- wurtzite ZnO [P63mc], Ru on Zn's site, in its lowest form at each charge: hybrid DFT (HSE06) (remark: not checked against measurements) change in formation energy at a hydrostatic volume change of -1.5% (charge 0) 89 meV, change in formation energy at a hydrostatic volume change of +1.5% (charge 0) -86 meV, change in formation energy at +2% biaxial strain in the (001) plane (charge 0) -154 meV, change in formation energy at -1% strain under uniaxial stress along [100] in the most favourable orientation (charge 0) 9 meV, change in formation energy at +1% strain under uniaxial stress along [100] in the most favourable orientation (charge 0) -36 meV